First-principles data

According to DFT-r2SCAN, Al3 Cu1 Li4 O8 (space group R-3m) has a modulus of rigidity (G) of 106 GPa and an elastic modulus of 258 GPa.

According to DFT-r2SCAN, Ba2 O5 Y2 (space group C2/m) has a modulus of rigidity (G) of 44 GPa and an elastic modulus of 116 GPa.

According to r2SCAN+rVV10, AgCuZnGeSe4 (space group I-4) has a modulus of rigidity (G) of 22 GPa and an elastic modulus of 60 GPa.

At the r2SCAN+rVV10 level, Br3 Gd1 I3 Li3 (space group R3) shows a modulus of rigidity (G) of 12 GPa and an elastic modulus of 30 GPa.